Task: estimate the r2SCAN result for Hg5Se3Te2 [C2/m].
Answer: formation energy -0.1 eV per atom